DyRu2B (Pnma) (temperature: 600) was studied in Boltzmann equation in r²SCAN (remark: without scattering by electrons; metallic, and in good metals electrons carry most of the heat; the lattice part leaves out scattering by electrons, so may be too high), where its mean κ_lat at T = 600 K obtained by solving the phonon Boltzmann equation with r2SCAN force constants equals 4.48 W/mK, its 600 K lattice thermal conductivity (LTC) in the lowest-κ direction from r2SCAN Boltzmann transport calculations equals 3.69 W/mK and its lattice thermal conductivity anisotropy ratio κ_max/κ_min at 600 K (BTE, r2SCAN) equals 1.63.
Within Boltzmann equation in r²SCAN, ordered Mg0.5Cd0.5SnAs2 (I-4) (temperature: 600) is found to have a mean κ_lat at T = 600 K obtained by solving the phonon Boltzmann equation with r2SCAN force constants of 3.76 W/mK, a 600 K lattice thermal conductivity (LTC) in the lowest-κ direction from r2SCAN Boltzmann transport calculations of 3.69 W/mK, a lattice thermal conductivity anisotropy ratio κ_max/κ_min at 600 K (BTE, r2SCAN) of 1.03 and a ⟨Γ/ω⟩ (phonon BTE, r2SCAN, 600 K) of 2.37 %.
Within Boltzmann equation in r²SCAN, tetragonal platinum(II) sulfide (temperature: 600) is found to have a mean κ_lat at T = 600 K obtained by solving the phonon Boltzmann equation with r2SCAN force constants of 33.10 W/mK, a 600 K lattice thermal conductivity (LTC) in the lowest-κ direction from r2SCAN Boltzmann transport calculations of 32.65 W/mK, a lattice thermal conductivity anisotropy ratio κ_max/κ_min at 600 K (BTE, r2SCAN) of 1.02, a ⟨Γ/ω⟩ (phonon BTE, r2SCAN, 600 K) of 0.51 % and a wave-like tunneling fraction of the lattice thermal conductivity at 600 K from the Boltzmann transport equation with r2SCAN of 0.27 %.